Within PBE0-D3(BJ)/SMD//B3LYP-D4, the aqueous cleavage of the Si-O bond of Si(CH=CH2)(CH3)2-OSiH3 (a cluster model of a silylated oxide or low-k film) by H3PO4 (reactants plus 3 explicit H2O, etchant conc. 1 M, direct non-adduct route) (remark: this method missed its lab check) is found to have an activation free energy at 25 °C (largest rise from the reactants or any earlier minimum) of 96.9 kJ mol⁻¹ and a log10 of the Eyring rate constant per bond (s⁻¹) at 25 °C and 1 M etchant of -4.2. polar orthorhombic (Pca21) HfO2 with Sc on 6.25% of the cation sites and W on 3.12% of the cation sites (stress-free, one quasi-random Hf29Sc2WO64 cell, uniform polarization reversal with oxygen crossing the cation planes, through Pbcm) was studied in DFT (LDA) (remark: the same calculation in r2SCAN+rVV10 missed its lab check; real films switch at far lower fields), where its homogeneous-switching coercive field from the path's steepest slope, forward equals 19.0 MV/cm and its backward intrinsic coercive field (maximum-slope estimate from the switching path) equals 18.7 MV/cm. Within DFT-r2SCAN, a Ga atom (neighbours O at 1.81, 1.88, 1.90 and 2.25 Å; H at 1.66 Å; nearest metal Zn at 2.75 Å; 1.66 Å from the defect) at an O vacancy holding one H (charge -1; as H on metal; the missing O was bonded to 2 Ga and 1 Zn; nearest metals Zn at 1.7 Å, Ga at 1.9 Å, Zn at 2.5 Å, Zn at 3.0 Å and Ga at 3.1 Å) in a-GaZnO (Ga:Zn = 1:1) (remark: such values missed their lab check; a learned potential made the glass; metals trap two of the electrons; includes a lasting rearrangement of the glass) is found to have a C_Q (e²qQ/h) of ⁷¹Ga of -17.8 MHz and an electric field gradient asymmetry parameter of 0.13. the gas-phase protolysis CrO2Cl2 + (CH3)3CNH2 → CrO2((CH3)3CNH)Cl + HCl was studied in ωB97M-V//ωB97X-D3(BJ), where its Eckart κ(T) for the highest transition state at T = 100 °C equals 1.1, its Eckart κ(T) for the highest transition state at T = 200 °C equals 1.1, its Eckart κ(T) for the highest transition state at T = 300 °C equals 1.1 and its Eckart κ(T) for the highest transition state at T = 400 °C equals 1. A surface Ir atom (bonded to H and 9 Ir; level with the adsorbate-free surface's top heavy atom; one of 2 alike) beside the adsorbed product of the step C5H5* → C5H4* + H* (earlier: Cp is adsorbed alone) on adsorbate-free Ir(111) (0.98 nm⁻² coverage) was studied in r2SCAN ΔSCF on r2SCAN+rVV10 geometries (remark: its lab check passed, but had no case like this; the product may have lower forms), where its BE(Ir 4f7/2) relative to the Fermi edge with single-line experimental calibration equals 60.28 eV, its XPS chemical shift of Ir 4f7/2 from the substrate component equals -0.52 eV, its Ir 4f7/2 initial-state shift vs. the substrate line equals -0.54 eV and its core-hole screening contribution to the Ir 4f7/2 BE shift relative to the substrate signal equals 0.02 eV. Substitutional Ir on the Sn site in rutile SnO2 (space group P4_2/mnm) (charge +2, spin 1/2, about D2h symmetry, nucleus: Sn with 6 O at 2.05 to 2.08 Å, 5.87 Å from the atom with the most spin, mean of 4 alike) was studied in r2SCAN on HSE06 geometries (remark: the isotropic part lacks core polarization), where its Fermi contact term of the ¹¹⁹Sn hyperfine interaction equals 6.61 MHz and its axial component b of the tin-119 hyperfine tensor (A∥ = A_iso + 2b) equals -0.84 MHz. Within r2SCAN on HSE06 geometries, substitutional La on the Al site complexed with substitutional La on the Al site in corundum (Al2O3) (charge -1, spin 1/2, about C1 symmetry, nucleus: La with 10 O at 2.18 to 3.04 Å, part of the defect and with the most spin) is found to have a ∫(ρ↑ − ρ↓) dV over the atom's Voronoi cell of 0.307 electrons. Substitutional Te on the As site in CuAu-type InGaAs2 (atomically ordered alloy, global-minimum geometry for each charge state q) was studied in DFT-HSE06 (remark: not checked against measurements), where its lowest of the three principal elastic dipole components, charge +1, Fermi level pinned to the VBM (positive = lattice dilation) equals 4.1 eV, its median eigenvalue of P_ij for q = +1 and E_F = E_v (positive = lattice expansion) equals 6.0 eV and its P_max(q = +1, E_F = E_VBM), largest eigenvalue of the elastic dipole tensor (positive = expansion) equals 7.6 eV. Within ωB97M-V//ωB97X-D3(BJ), the gas-phase ligand exchange Sn(N(CH3)2)4 + BH3 → SnH(N(CH3)2)3 + BH2N(CH3)2 is found to have an Eckart κ(T) for the highest transition state at T = 100 °C of 1, an Eckart κ(T) for the highest transition state at T = 200 °C of 1, an Eckart κ(T) for the highest transition state at T = 300 °C of 1 and an Eckart κ(T) for the highest transition state at T = 400 °C of 1. Within LC-ωPBE-D3(BJ)/SMD//B3LYP-D4, the aqueous reaction H2O2 + In(OH)2(OInCl2(H2O))(H2O) → InCl2(OOH)(H2O) + In(OH)3(H2O) (undissociated molecules at 1 mol/L in pure water, no explicit solvent) (remark: checked against only a few measurements) is found to have a Gibbs free energy change for the reaction at 25 °C of 55.9 kJ mol⁻¹. a bilayer of GaSe-type Ga2SSe (S-Ga-Ga-Se from the bottom) on GaSe-type Ga2SSe (Se-Ga-Ga-S from the bottom) in AbbA BaaB stacking (sites lettered from the bottom, anions in capitals) was studied in r2SCAN+rVV10 (remark: not checked against measurements), where its vacuum-aligned VBM (upper-side vacuum as zero, at 0.14 of the Γ-to-K path) equals -5.863 eV, its proportion of the valence-band-edge state localised in layer 1 from the bottom equals 50 %, its proportion of the valence-band-edge state localised in layer 2 from the bottom equals 50 %, its E_C − E_vac (vacuum above, CBM at k = Γ + 0.96(M − Γ)) equals -3.619 eV, its proportion of the conduction-band-edge state localised in layer 1 from the bottom equals 50 % and its proportion of the conduction-band-edge state localised in layer 2 from the bottom equals 50 %. Within HSE06//r2SCAN+rVV10, the reaction HBr(g) → HBr(surface, split or whole) on initially bare bixbyite Y2O3(111), after adsorbing 1.5 HBr per nm² (1.94 nm² cell) (remark: not checked against measurements) is found to have a mean energy change of the reaction on going from zero to this coverage of -3.22 eV and a mean differential reaction energy over the coverage step from 0.5 per nm² to this coverage of -3.15 eV. A random O atom in amorphous InGaZnO4 generated with a cooling rate of 270 K/ps (pristine structure) was studied in r2SCAN with a full core hole (remark: such values missed their lab check; a learned potential made the glass), where its onset energy E_onset of the O K absorption edge at 0.25 Mb (average of the 7 sites with a first coordination shell of 1 In, 1 Ga and 2 Zn, 1 eV broadening, calibrated against the measured ZnO peak) equals 532.28 eV, its mean E_onset at the O K edge (5 sites bonded to 1 In + 3 Zn, threshold 0.25 Mb, broadening 1 eV, calibrated to expt. ZnO peak) equals 531.85 eV, its 64-site mean of the normalised first moment M_1/M_0 of the O K-edge XAS (528–548 eV integration window, 1 eV broadening, calibrated against the measured ZnO peak) equals 538.49 eV, its O K-edge XANES centroid energy (min. of 64 sites, range 528–548 eV, broadening 1 eV, calibrated to the expt. ZnO peak) equals 537.90 eV and its O K-edge absorption centroid (528–548 eV, 1 eV broadening, calibrated to the measured ZnO peak, maximum over 64 sites) equals 538.96 eV. The reaction TiCl4 → TiCl3* + Cl* (dissociative adsorption) on adsorbate-free Au(111) (1.16 nm² simulation cell) was studied in transition-state theory on rev-vdW-DF2//r2SCAN+rVV10 (remark: r2SCAN+rVV10 missed its lab check on barriers), where its log10 of the number of barrier crossings per second per free site from the gas at 1 Torr, 100 °C equals -2.5, its log10 of the number of barrier crossings per second per free site from the gas at 1 Torr, 200 °C equals -1.7, its log10 of the number of barrier crossings per second per free site from the gas at 1 Torr, 300 °C equals -1.1, its log10 of the number of barrier crossings per second per free site from the gas at 1 Torr, 400 °C equals -0.7, its log10 of the rate constant in s⁻¹ from the adsorbed state at 100 °C equals 2.7 and its log10 of the rate constant in s⁻¹ from the adsorbed state at 200 °C equals 4.7. Within r2SCAN+rVV10, polar orthorhombic (Pca21) Hf0.5Zr0.5O2 with Ge on 6.25% of the cation sites and Ce on 6.25% of the cation sites (stress-free, one quasi-random Hf14Zr14Ge2Ce2O64 cell, uniform polarization reversal with the polar and spacer layers swapping roles) (remark: this method missed its lab check; another path to the same state is lower; real films switch at far lower fields) is found to have a homogeneous-switching coercive field from the path's steepest slope, forward of 9.5 MV/cm and a backward intrinsic coercive field (maximum-slope estimate from the switching path) of 11.7 MV/cm. Within RPBE//rev-vdW-DF2, the reaction TiCpCl3* + SiH3* → TiCpCl2* + SiH3Cl* on Si/Ti-terminated C54-TiSi2(131) (axes a < b < c) (remark: this method puts whole depositions too far uphill) is found to have an energy of reaction with all species adsorbed separately of -0.57 eV. Within DFT-r2SCAN, an In atom (bonded to 5 O; 3.04 Å from the defect) at interstitial H (charge +1; as a hydroxyl; nearest metals In at 2.6 Å, In at 2.6 Å, Ga at 2.6 Å, Ga at 2.7 Å and In at 3.0 Å) in non-crystalline In–Ga–Zn oxide with [In]:[Ga]:[Zn] = 3:2:1 (remark: not checked against measurements; a learned potential made the glass; without the cell's charged background, about 0.2 eV higher per unit of positive charge; with the core hole its sign may differ) is found to have an initial-state In 1s core-level shift (CLS) from the mean In binding energy in the defect-free film of 0.28 eV and an In 1s binding energy shift in the initial-state approximation, relative to the same atom without the defect of 0.23 eV. Within r2SCAN+rVV10, the etch step XeF2(g) → F (on 1 Si) + XeF (on 1 C) (XeF2 breaking its Xe-F bond) on unpassivated 4H-SiC(11-20) (in-plane supercell area: 1.07 nm2) is found to have a ZPE(product) − ZPE(separated reactants) of 0.04 eV. Interstitial N in zinc oxide ZnO (1 × 10^20 defects per cm^3, each with charge +1 and 2 unpaired electrons, no phonon scattering by free carriers) was studied in HSE06 (partly with r2SCAN force constants) + T-matrix and Boltzmann transport (remark: the same calculation in r2SCAN missed its lab check on dopants that give free carriers; the defect's scattering is probably a little low; leaves out scattering by the defect's spin or reorientation; from a small supercell, whose images affect the defect strongly), where its average phonon-defect scattering rate at 1.5 THz equals 1.4 ns⁻¹, its average phonon-defect scattering rate at 2 THz equals 7.6 ns⁻¹, its average phonon-defect scattering rate at 3 THz equals 64 ns⁻¹ and its average phonon-defect scattering rate at 4 THz equals 58 ns⁻¹. The band of the antisymmetric N-H stretch of weakly hydrogen-bonded NH2 bonded to Si (5 modes per cell) at the reacting site before the step Ru(dmbd)(CO)3 → Ru(dmbd)(CO)2* + CO (dmbd = 2,3-dimethylbutadiene) on β-Si3N4(0001) with 6.0 NH2/nm² and 6.0 NH/nm² (slab model with a cell area of 1.5 nm²) was studied in DFT-PBEsol (remark: such values missed their lab check in r2SCAN+rVV10), where its intensity-weighted band center in the harmonic approximation equals 3509 1/cm. Bi_1 on monolayer WS2 was studied in transition-state theory on PBEsol (remark: the same calculation in r2SCAN+rVV10 missed its lab check on barriers; a closer site of lower spin may have been missed; the prefactor is assumed, and may be tenfold off; only a scale, as the barrier is under 3 kT), where its hop frequency per pathway in the easiest direction at 25 °C equals 1.5e+12 s⁻¹, its hop frequency per pathway in the easiest direction at 100 °C equals 2.5e+12 s⁻¹, its hop frequency per pathway in the easiest direction at 250 °C equals 4.9e+12 s⁻¹ and its hop frequency per pathway in the easiest direction at 400 °C equals 7.5e+12 s⁻¹. Within RPBE//rev-vdW-DF2, WO2Cl2(g) + H2(g) → W(s) + O2(g) + 2 HCl(g) (remark: this method missed its lab check, putting depositions too far uphill) is found to have an electronic reaction energy ΔE_r of 5.71 eV, a free energy change of the reaction at 200 °C, 1 bar of each gas of 5.06 eV, a free energy change of the reaction at 300 °C, 1 bar of each gas of 4.93 eV and a free energy change of the reaction at 400 °C, 1 bar of each gas of 4.80 eV. a Si vacancy decorated with 4 H atoms near the interface of HfSiO4 on Si(001) (3.1 Å below the upper HfSiO4/Si(001) interface (interface 1), in the Si) was studied in DFT-HSE06 (remark: one site in one model; includes a wider rearrangement of the stack; the defect moves or rebonds away from this site; not checked against measurements), where its binding energy of 4 H relative to free atoms (positive = bound), in charge state 0 before and after equals 10.52 eV, its binding energy relative to 4 atomic H (positive if bound), E_F = 0 at the Si VBM equals 10.52 eV, its binding energy relative to 4 free H atoms (positive if bound), Fermi level at mid-gap of Si equals 10.52 eV and its energy gained on binding 4 isolated hydrogen atoms, Fermi level at the CBM of Si equals 10.52 eV. Within BEEF-vdW on rev-vdW-DF2 geometries, an ordered monolayer of the sulfonic acid C10H5F17O3S (R-SO3H → RSO3* + H*, R = 1H,1H,2H,2H-perfluorodecyl, H* on a surface anion) on pristine (001) facet of monoclinic-phase HfO2 (remark: not checked against measurements; the surface may rebuild to a lower form; a small difference, which magnifies errors; at one density or more, includes a rearrangement of the surface) is found to have a ΔE_rxn per additional molecule for a coverage change from 1.90 to 2.53 nm⁻² (exothermic if negative) of -2.9 eV and a ΔE_rxn per additional molecule for a coverage change from 2.53 to 3.79 nm⁻² (exothermic if negative) of -2.7 eV.